Task: estimate the LDA result for Mg2ZnAl (space group P21/m) (P21/m order with 0% unlike pairs).
Answer: density of states within about 0.4 eV of the Fermi energy 0.351 states/eV per atom